Computed values

| Compound | Symmetry | Case | Method | Result |
|---|---|---|---|---|
| Sn$_{6}$O | P$\bar{3}$1m | - | DFT (LDA) | DOS near E$_{F}$ (about ±0.2 eV) 0.542 states/eV per atom |
| MoSbF | P$\bar{6}$m2 | in the MoAsF lattice | rVV10 | DOS near E$_{F}$ (about ±0.2 eV) 0.737 states/eV per atom; spin polarization ratio near the Fermi energy 29.96 %; max. atomic spin moment m$_{s}$ 0.720 μ_B |